Calculated properties

Compound & Space group & System & measured & Functional & ΔE$_{f}$ [eV/atom] \\
\hline
Na$_{3}$CaFe$_{2}$(PO$_{4}$)$_{3}$ & R$\bar{3}$c & - & - & r²SCAN+U & -2.49 \\
Tl2PbBiIn3S8 & C2/m & - & - & r2SCAN meta-GGA & -0.61 \\
CoPt$_{3}$O$_{6}$ & P2$_{1}$/m & - & - & r2SCAN meta-GGA & -0.68 \\
Pb$_{2}$AlTaO$_{6}$ & Fm$\bar{3}$m & - & - & HSE06 hybrid DFT & -2.23 \\
V$_{2}$W$_{3}$O$_{14}$ & P2/c & - & - & r²SCAN+U & -2.20 \\
Na2Si2O5 & P21 & - & Na2Si2O5 (phase not stated): formation enthalpy -589.8 kcal/mol & r2SCAN meta-GGA & -2.72 \\
Si3As4 & C2/m & - & - & r2SCAN meta-GGA & -0.08 \\
BiRuIrTeSe2 & Pc & - & - & optB86b-vdW & -0.27 \\
W$_{6}$O$_{15}$N & P2/m & - & - & r2SCAN meta-GGA & -2.15 \\
ordered KIn$_{0.5}$Ga$_{0.5}$S$_{2}$ & C2/c & - & - & r2SCAN meta-GGA & -1.20 \\
zirconium diboride & I4$_{1}$/amd & - & ZrB2 (P6/mmm): formation enthalpy -78 kcal/mol (single crystal, 298.15 K) & r2SCAN meta-GGA & -1.00 \\
KNaCaSiS4 & P21 & - & - & HSE06 hybrid DFT & -1.42 \\
lead(II) oxide & Ibam & - & PbO (litharge, P4/nmm): formation enthalpy -51.5 kcal/mol, or -1.12 eV/atom (298 K) & r2SCAN meta-GGA & -1.23 \\
KBa2Ti2H3O4 & I4/mmm & - & - & r2SCAN meta-GGA & -2.00 \\
Sn$_{27}$O$_{52}$ & P2/m & - & - & r2SCAN meta-GGA & -1.82 \\
AgTlSiP$_{2}$ & C2/m & - & - & r2SCAN meta-GGA & -0.05 \\
TiSiAs & P4/nmm & - & - & r2SCAN meta-GGA & -0.66 \\
ordered CdSiAs$_{1.5}$P$_{0.5}$ & C2 & - & - & r2SCAN meta-GGA & -0.22 \\
Y2AlTe2Cl5 & C2/m & - & - & r2SCAN meta-GGA & -2.02 \\
Lu5Pb3Ge & Cmc21 & - & - & r2SCAN meta-GGA & -0.66 \\
IrVO$_{4}$ & I4$_{1}$md & spin polarisation off & - & r²SCAN+U & -1.70 \\
SrAc$_{2}$MoO$_{6}$ & P2$_{1}$/c & - & - & r2SCAN meta-GGA & -3.05 \\
NiPd$_{3}$Cu$_{3}$H$_{3}$ & I4mm & - & - & r²SCAN+rVV10 & -0.04 \\
Ti3B4N & R-3m & - & - & r2SCAN meta-GGA & -1.27 \\